Simulation summary

C6H5IN2 (P-1) by DFT-LDA (remark: doubtful) => conduction-band effective mass 4.04 m0
AgLiZnGeTe4 (I-4) by r2SCAN meta-GGA => conduction-band effective mass 0.25 m0
MgAg2SnSe4 (I-42m) by r2SCAN meta-GGA => conduction-band effective mass 0.10 m0
Cs2NaNF6 (Fm-3m), at 3 gigapascals by r2SCAN meta-GGA => conduction-band effective mass 1.60 m0
BaAg2O2 (I41/amd) by GGA-PBEsol => conduction-band effective mass 0.97 m0
Li2CaMgF6 (R3) by HSE06 hybrid DFT => conduction-band effective mass 0.61 m0
NaNbWO6 (P-421m), -1% biaxial strain in the (001) plane by r2SCAN meta-GGA (remark: doubtful) => conduction-band effective mass 0.92 m0
CuNCO (Cm), +1.2% axial strain in the [010] direction by GGA-PBEsol => conduction-band effective mass 1.41 m0